When a surface N atom (bonded to 3 Si; 2.0 Å below the adsorbate-free surface's top heavy atom) beside reacted acetylacetone (enol) (split into C5H7O2 (on Si) and H (on N)) on clean β-Si₃N₄(101̄0) surface (θ = 0.76 nm⁻²) is calculated with PBEsol ΔSCF on r²SCAN+rVV10 geometries (remark: its lab check passed, but had no case like this; other products may be lower), the EB(N 1s) (adsorbate-free surface E_vac = 0, calibrated to one experimental line) is 403.22 eV and the nitrogen 1s core-electron binding energy shift (ΔCEBE) from the same level in the substrate is -0.44 eV. We ran HSE06 ΔSCF on r²SCAN+rVV10 geometries on a surface N atom (bonded to H and Al, and to Si of the adsorbate; accepting an H bond from N; level with the adsorbate-free surface's top heavy atom) beside the adsorbed product of the step N-H* + SiCl4 → N-SiCl3* + HCl on AlN(101̄0) with one NH₂ adsorbed at each top-layer Al site and one H at each top-layer N site (θ = 1.08 nm⁻²) (remark: its lab check passed, but had no case like this; the product may have lower forms) and found that its EB(N 1s) (adsorbate-free surface E_vac = 0, calibrated to one experimental line) is 401.04 eV and its nitrogen 1s core-electron binding energy shift (ΔCEBE) from the same level in the substrate is 0.10 eV.